We ran DFT-r2SCAN on tetragonal ZrRh4Au4 (space group I4/mmm, no. 139) and found that its formation energy is -0.21 eV per atom.
When tetragonal Mg2GdAg (space group I4/mmm, no. 139) is calculated with DFT-HSE06, the transverse speed of sound in a polycrystal is 1.862 km/s and the elastic Debye temperature is 219.9 K.